Calculated properties

CuAl2 in I4/mcm, Cl migration by the interstitial mechanism, at the highest saddle for diffusion along [001], Cl next to 2 Al, host Al displaced off the lattice sites by DFT (r2SCAN) -> energy ħω of the lower of the two Cl modes transverse to the diffusion path (frozen lattice) 15 meV, vibrational quantum of Cl for the higher of two modes orthogonal to the reaction coordinate (rigid host) 42 meV
β-Ga2O3(001) slab in vacuum (6 cation layers, bulk space group C2/m), indexed on a 12.2 × 3.0 × 5.8 Å cell, 2×1 cell, with 1 × (3 O replaced by 2 N) on each face per 37 Å² cell by one-shot HSE06 on r2SCAN+rVV10 orbitals and geometries (remark: not checked against measurements) -> surface formation energy (mean of both faces, relative to the crystal and free NH3 and H2O at 0 K) 2.6 J/m², energy relative to the bulk β (C2/m) phase and free NH3 and H2O at 0 K 512.3 meV per cation, net energy cost per swap of 3 O in the bare film for 2 N, supplied by NH3 with loss of H2O (negative if downhill) 2.784 eV, ionisation potential shift relative to the clean slab (measured from the bulk valence band maximum, averaged over the two faces) -1.35 eV